formula & space group & measured & functional & result \\
\hline
titanium(II) oxide & P6$_3$/mmc, no. 194 & TiO (phase not stated): formation enthalpy = -519.7 kJ/mol, or -2.693 eV/atom (298 K) & SevenNet-l3i5 (machine-learned potential) & formation energy from the elements -2.46 eV atom⁻¹ \\
ordered KCl$_{0.5}$Br$_{0.5}$ & R$\bar{3}$m, no. 166 & - & PBE & V/N 35.1 Å3/atom \\
PtNi3Si4 & Pm & - & PBE & N(E) within ~0.2 eV of E$_F$ 0.278 states/eV per atom \\
SnSi7 & I-42m & - & r²SCAN & compression modulus 88 GPa \\